First-principles data

formula & space group & system & theory & result \\
\hline
CdSnAs2(11-20) slab & R-3m & 4.0-Å-thick slab & DFT (PBEsol) & specific surface energy 0.41 J/m² \\
ordered Sc0.5Al0.5N(11-20) slab & P3m1 & 5.0-Å-thick slab & DFT (PBE) & ionisation energy 4.06 eV \\